According to B3LYP-D4/C-PCM with no outer waters, aqueous [Co(C8H4O4)(H2O)5] (octahedral, quartet, ligand bound by 1 carboxyl O; ligand, in any protonation state: phthalate) has a highest vibrational wavenumber in the harmonic approximation of 3829 cm⁻¹.

At the B3LYP-D4/C-PCM with no outer waters level, [Ga(C$_8$H$_4$O$_4$)(H$_2$O)$_4$]⁺(aq) (octahedral, singlet, ligand bound by 2 carboxyl O; ligand, in any protonation state: phthalate) shows a highest vibrational wavenumber in the harmonic approximation of 3799 cm⁻¹.

According to B3LYP-D4/C-PCM with no outer waters, [Co(C$_3$H$_4$N$_2$)$_2$(H$_2$O)$_4$]3+ in water (octahedral, singlet, ligand bound by 2 ring N, protonated at ring N ×2; ligand, in any protonation state: imidazole) has a highest vibrational wavenumber in the harmonic approximation of 3771 cm⁻¹.

According to B3LYP-D4/C-PCM with no outer waters, [AsO$_2$(C$_3$H$_2$O$_4$)(OH)]2- (solvent: water) (tetrahedral, singlet, ligand bound by 1 carboxyl O; ligand, in any protonation state: malonate) has a highest vibrational wavenumber in the harmonic approximation of 3172 cm⁻¹.

At the B3LYP-D4/C-PCM with no outer waters level, the [WO$_2$(H$_2$PO$_4$)$_2$(OH)(H$_2$O)]⁻ anion in water (distorted octahedral, singlet, ligand bound by 2 phosphoryl O, protonated at phosphoryl O ×4; ligand, in any protonation state: phosphate) shows a highest vibrational wavenumber in the harmonic approximation of 3792 cm⁻¹.